Calculated properties

## Ni2Ge(BO3)2 (R-3)
r2SCAN+U+rVV10 results
electron density of states mass: 22 m_e
effective density of conduction states at 300 K: 2.6e+21 per cm³
distance to the next conduction band of its spin: 0.05 eV
hole mass: 4.3 m_e
hole density of states mass: 14 m_e
effective density of valence states at 300 K: 1.2e+21 per cm³

## rhombohedral Cl6Li2MgSr (R3)
DFT-r2SCAN results
electron density of states mass: 0.43 m_e
effective density of conduction states at 300 K: 7e+18 per cm³
distance to the next conduction band: 1.10 eV
hole mass: 5.7 m_e
hole density of states mass: 7.7 m_e
effective density of valence states at 300 K: 5.3e+20 per cm³

## orthorhombic FMn2O3 (Imma)
r2SCAN+U results
electron density of states mass: 0.60 m_e
effective density of conduction states at 300 K: 1.2e+19 per cm³
distance to the next conduction band of its spin: 1.29 eV
distance to the conduction bottom of the other spin: 1.86 eV
hole mass: 2.3 m_e
hole density of states mass: 4.8 m_e

## triclinic C8H3ClO3 (P-1)
r2SCAN+rVV10 results
electron density of states mass: 8.7 m_e
effective density of conduction states at 300 K: 6.5e+20 per cm³
distance to the next conduction band: 0.00 eV
hole mass: 4.8 m_e
hole density of states mass: 6.6 m_e
effective density of valence states at 300 K: 4.3e+20 per cm³

## Na2Ba6Cr2Ru2O17 (P63/mmc)
DFT-r2SCAN results
electron density of states mass: 6.6 m_e
effective density of conduction states at 300 K: 4.3e+20 per cm³
distance to the next conduction band of its spin: 0.00 eV
hole mass: 15 m_e
hole density of states mass: 9.9 m_e
effective density of valence states at 300 K: 7.8e+20 per cm³

## monoclinic Cs3O3Tl (C2/m)
r2SCAN+rVV10 results
electron density of states mass: 0.52 m_e
effective density of conduction states at 300 K: 9.3e+18 per cm³
distance to the next conduction band: 1.33 eV
hole mass: 5.5 m_e
hole density of states mass: 6.6 m_e
effective density of valence states at 300 K: 4.3e+20 per cm³

## triclinic C13H14BN3O (P1)
r2SCAN+rVV10 results
electron density of states mass: 3.8 m_e
effective density of conduction states at 300 K: 1.9e+20 per cm³
distance to the next conduction band: 0.15 eV
hole mass: 36 m_e
hole density of states mass: 19 m_e
effective density of valence states at 300 K: 2.1e+21 per cm³

## monoclinic FrO2Rb (C2/c)
r2SCAN+rVV10 results
electron density of states mass: 1.5 m_e
effective density of conduction states at 300 K: 4.5e+19 per cm³
distance to the next conduction band: 1.29 eV
hole mass: 4.2 m_e
hole density of states mass: 3.9 m_e
effective density of valence states at 300 K: 1.9e+20 per cm³

## trigonal F9Tl3VZn2 (P-3m1)
r2SCAN+U results
electron density of states mass: 0.70 m_e
effective density of conduction states at 300 K: 1.5e+19 per cm³
distance to the next conduction band of its spin: 1.12 eV
distance to the conduction bottom of the other spin: 0.09 eV
hole density of states mass: 35 m_e
effective density of valence states at 300 K: 5.1e+21 per cm³

## Rb2BiPuSe4 (P2/m)
r2SCAN+rVV10 results
electron density of states mass: 8.2 m_e
effective density of conduction states at 300 K: 5.9e+20 per cm³
distance to the next conduction band of its spin: 0.14 eV
hole mass: 1.8 m_e
hole density of states mass: 5.1 m_e
effective density of valence states at 300 K: 2.9e+20 per cm³

## monoclinic GeNaSe2 (P2/m)
r2SCAN+rVV10 results
electron density of states mass: 0.24 m_e
effective density of conduction states at 300 K: 2.9e+18 per cm³
distance to the next conduction band: 0.85 eV
hole mass: 0.75 m_e
hole density of states mass: 2.7 m_e
effective density of valence states at 300 K: 1.1e+20 per cm³

## K3PrHo2Te6 (C2/m)
r2SCAN+rVV10 results
electron density of states mass: 1.4 m_e
effective density of conduction states at 300 K: 4e+19 per cm³
distance to the next conduction band: 0.22 eV
hole mass: 0.53 m_e
hole density of states mass: 0.97 m_e
effective density of valence states at 300 K: 2.4e+19 per cm³

## C9H8N2S (P43)
r2SCAN+rVV10 results
electron density of states mass: 9.8 m_e
effective density of conduction states at 300 K: 7.7e+20 per cm³
distance to the next conduction band: 0.00 eV
hole mass: 7.5 m_e
hole density of states mass: 9.4 m_e
effective density of valence states at 300 K: 7.2e+20 per cm³

## orthorhombic LaAl2CmO6 (Imm2)
DFT-r2SCAN results
electron density of states mass: 2.1 m_e
effective density of conduction states at 300 K: 7.5e+19 per cm³
distance to the next conduction band of its spin: 0.10 eV
distance to the conduction bottom of the other spin: 0.09 eV
hole mass: 1.5 m_e
hole density of states mass: 0.91 m_e

## rhombohedral CdCl6Pa (R-3)
r2SCAN+rVV10 results
electron density of states mass: 2.3 m_e
effective density of conduction states at 300 K: 8.8e+19 per cm³
distance to the next conduction band of its spin: 0.21 eV
distance to the conduction bottom of the other spin: 0.25 eV
hole density of states mass: 27 m_e
effective density of valence states at 300 K: 3.6e+21 per cm³

## K3SbTe3 (P213)
r2SCAN+rVV10 results
electron density of states mass: 12 m_e
effective density of conduction states at 300 K: 1e+21 per cm³
distance to the next conduction band: 0.00 eV
hole mass: 5.6 m_e
hole density of states mass: 10 m_e
effective density of valence states at 300 K: 8.5e+20 per cm³

## natrochalcite-type Cu2H3O10RbSe2
DFT-r2SCAN results
electron density of states mass: 16 m_e
effective density of conduction states at 300 K: 1.6e+21 per cm³
distance to the next conduction band of its spin: 1.74 eV
hole mass: 6.1 m_e
hole density of states mass: 6.9 m_e
effective density of valence states at 300 K: 4.5e+20 per cm³

## orthorhombic PSY (Pnma)
DFT-r2SCAN results
electron density of states mass: 1.1 m_e
effective density of conduction states at 300 K: 2.8e+19 per cm³
distance to the next conduction band: 0.00 eV
hole mass: 1.2 m_e
hole density of states mass: 2.1 m_e
effective density of valence states at 300 K: 7.8e+19 per cm³

## tetragonal Br6Cs2CuFe (I4/mmm)
r2SCAN+U+rVV10 results
electron density of states mass: 1.8 m_e
effective density of conduction states at 300 K: 6.2e+19 per cm³
distance to the next conduction band of its spin: 0.45 eV
hole mass: 0.65 m_e
hole density of states mass: 1.8 m_e
effective density of valence states at 300 K: 6.2e+19 per cm³

## Li4FeHfO6 (C2)
r2SCAN+U results
electron density of states mass: 4.8 m_e
effective density of conduction states at 300 K: 2.6e+20 per cm³
distance to the next conduction band of its spin: 1.47 eV
hole mass: 2.5 m_e
hole density of states mass: 3.9 m_e
effective density of valence states at 300 K: 2e+20 per cm³

## cubic BiLuO6Ra2 (Fm-3m)
DFT-r2SCAN results
electron density of states mass: 0.30 m_e
effective density of conduction states at 300 K: 4.2e+18 per cm³
distance to the next conduction band: 3.66 eV
hole mass: 1.3 m_e
hole density of states mass: 13 m_e
effective density of valence states at 300 K: 1.1e+21 per cm³

## orthorhombic Ag2AlScSe4 (Pmn21)
r2SCAN+rVV10 results
electron density of states mass: 2.0 m_e
effective density of conduction states at 300 K: 7.2e+19 per cm³
distance to the next conduction band: 0.00 eV
hole mass: 1.6 m_e
hole density of states mass: 3.1 m_e
effective density of valence states at 300 K: 1.3e+20 per cm³

## orthorhombic BaDy2MnO5 (Pnma)
r2SCAN+U results
electron density of states mass: 1.9 m_e
effective density of conduction states at 300 K: 6.7e+19 per cm³
distance to the next conduction band of its spin: 0.51 eV
hole mass: 5.4 m_e
hole density of states mass: 7.6 m_e
effective density of valence states at 300 K: 5.3e+20 per cm³

## monoclinic C12H12Cl2N4O4Pd (Cc)
r2SCAN+rVV10 results
electron density of states mass: 5.6 m_e
effective density of conduction states at 300 K: 3.3e+20 per cm³
distance to the next conduction band: 0.00 eV
hole density of states mass: 21 m_e
effective density of valence states at 300 K: 2.4e+21 per cm³
distance to the next valence band: 0.00 eV

## triclinic C6H10Cl2N2O (P-1)
r2SCAN+rVV10 results
electron density of states mass: 6.1 m_e
effective density of conduction states at 300 K: 3.8e+20 per cm³
distance to the next conduction band: 0.18 eV
hole mass: 2.8 m_e
hole density of states mass: 2.8 m_e
effective density of valence states at 300 K: 1.2e+20 per cm³

## orthorhombic Ba2N5NbW (Cmc21)
DFT-r2SCAN results
electron density of states mass: 3.0 m_e
effective density of conduction states at 300 K: 1.3e+20 per cm³
distance to the next conduction band: 0.00 eV
hole mass: 2.3 m_e
hole density of states mass: 3.7 m_e
effective density of valence states at 300 K: 1.8e+20 per cm³

## BaTb2ZnO5 (Pnma)
DFT-r2SCAN results
electron density of states mass: 0.99 m_e
effective density of conduction states at 300 K: 2.5e+19 per cm³
distance to the next conduction band: 0.00 eV
hole mass: 1.0 m_e
hole density of states mass: 1.7 m_e
effective density of valence states at 300 K: 5.7e+19 per cm³

## monoclinic K3S6UY2 (C2/m)
r2SCAN+rVV10 results
electron density of states mass: 0.75 m_e
effective density of conduction states at 300 K: 1.6e+19 per cm³
distance to the next conduction band of its spin: 0.45 eV
distance to the conduction bottom of the other spin: 0.17 eV
hole mass: 12 m_e
hole density of states mass: 8.4 m_e

## calcite-type iron(III) borate
r2SCAN+U results
electron density of states mass: 31 m_e
effective density of conduction states at 300 K: 4.3e+21 per cm³
distance to the next conduction band of its spin: 0.01 eV
hole mass: 1.3 m_e
hole density of states mass: 3.1 m_e
effective density of valence states at 300 K: 1.4e+20 per cm³

## rhombohedral Ag3FrK2Sb2 (R-3m)
r2SCAN+rVV10 results
electron density of states mass: 0.28 m_e
effective density of conduction states at 300 K: 3.7e+18 per cm³
distance to the next conduction band: 0.81 eV
hole mass: 0.65 m_e
hole density of states mass: 4.0 m_e
effective density of valence states at 300 K: 2e+20 per cm³

## orthorhombic NpO8PbY2 (Cmmm)
DFT-r2SCAN results
electron density of states mass: 1.5 m_e
effective density of conduction states at 300 K: 4.5e+19 per cm³
distance to the next conduction band of its spin: 0.39 eV
hole density of states mass: 24 m_e
effective density of valence states at 300 K: 2.9e+21 per cm³
distance to the next valence band of its spin: 0.55 eV

## trigonal Br6CaNaTm (P-31c)
r2SCAN+rVV10 results
electron density of states mass: 3.7 m_e
effective density of conduction states at 300 K: 1.8e+20 per cm³
distance to the next conduction band: 0.00 eV
hole mass: 1.9 m_e
hole density of states mass: 2.9 m_e
effective density of valence states at 300 K: 1.2e+20 per cm³